Simulation summary

| Crystal | Space group | Functional | Average electron effective mass [mₑ] |
|---|---|---|---|
| Cd₂BeSTe₂ | No. 119 | PBEsol | 0.13 |